Calculated properties

Formula; Space group; Case; Functional; Remark; Result
K2Hg2SO3Cl4; P21/m; neutral O vacancy (2-fold site), 24-atom cell; hybrid DFT (HSE06); -; "calculated largest gap near EF 2.409 eV; calculated E_gap (HOMO-LUMO) 2.409 eV"
Li2TeI6; -; Va(Te)⁰ defect in a sheet, 63-atom cell, from the pure elements; DFT (LDA); doubtful: it includes the strain energy of another functional's geometry; formation energy 3.73 eV
Pd2Au4In3; C2/c; (001) slab, 10.2 Å film; DFT (r2SCAN); -; work function φ 4.62 eV
Ta2WGe6; C222; -; r2SCAN+SOC; doubtful: it includes the strain energy of another functional's geometry; formation energy from the elements -0.05 eV per atom
CrSb3S8; R-3m; neutral S vacancy (next to 3 Sb), 24-atom cell; r2SCAN+rVV10; -; "density of states N(E) averaged over approximately EF ± 0.4 eV 0.301 states/eV per atom; degree of spin polarisation around EF 13.39 %; total spin moment ms of the cell 3.028 Bohr magnetons; max. atomic spin moment ms 2.675 Bohr magnetons"
Cu5Al2Si; I4/mmm; (100) slab, 5.6 Å film; DFT (LDA); -; work function φ 4.75 eV
LaCuAlSi2; I-4m2; -; DFT (LDA); -; density of states N(E) averaged over approximately EF ± 0.4 eV 0.387 states/eV per atom
Ag2HgSiSSe3; Cm; -; DFT (PBEsol); -; calculated E_gap (HOMO-LUMO) 0.143 eV
Sc3Pd2In3; P-62m; -; DFT (PBEsol); -; lowest ω_opt(Γ) (< 0 if imaginary) 75.35 cm^-1
La6AuGa; C2/m; Zn(Ga) defect, 1 in 4; DFT (PBEsol); -; ΔE_sub 0.52 eV
Co2AuSe4; I4_1/amd; Va(Au)⁰ defect, 28-atom cell; DFT (PBEsol); -; density of states N(E) averaged over approximately EF ± 0.4 eV 0.533 states/eV per atom
EuRh2Ge2; I4/mmm; -; hybrid DFT (HSE06); -; net magnetic moment μ 1.41 μ_B/atom